DFT results

Task: estimate the PET-OMAD-S (machine-learned potential) result for SrHSBr (space group P63mc).
Answer: volume per atom 27.1 Å³ per atom

Q: What does HSEsol give for the (001) face of Mg8PdAu2 (space group Immm) (thickness t = 6.2 Å) (remark: doubtful: it includes the strain energy of another functional's geometry)?
A: The surface energy γ is 1.00 J/m2.

Q: What does r2SCAN+D3(BJ) give for V3Te2Se4 (space group Cm)?
A: The near-Fermi-level density of states (DOS, window half-width ≈ 0.4 eV) is 0.558 states/eV per atom and the ΔH_mix relative to VTe2 (C2/m) and VSe2 (C2/m) is -3.602 meV atom⁻¹.

Task: estimate the DFT (r2SCAN) result for Zn at the Tl position (site 1 of 2) in KNaTl2O2 (space group Cm) (substituted fraction x = 1/12).
Answer: calculated widest band gap in the vicinity of the Fermi level 1.394 eV and calculated ε(lowest unoccupied) − ε(highest occupied) 0.000 eV

Q: What does DFT (r2SCAN) give for Zn at the Al position in inverse perovskite Ce3AlC (substituted fraction x = 1/8) (remark: doubtful)?
A: The net spin magnetisation per cell is 19.93 μ_B.

Q: What does MACE-MPA-0 (machine-learned potential) give for Ti3NiAl6 (space group Amm2)?
A: The volume per atom is 15.3 Å³ per atom.

Q: What does PET-OMat-S (machine-learned potential) give for an isolated sheet of NiCuS4 (space group C2/c) (1L) (remark: doubtful: it includes the strain energy of another functional's geometry)?
A: The formation energy from the elements is -0.14 eV atom⁻¹.

Task: estimate the LAK result for a neutral Ca vacancy in Ca2Pd3Zn (space group R-3m) (24-atom cell, from the pure elements) (remark: doubtful: it includes the strain energy of another functional's geometry).
Answer: formation energy 0.83 eV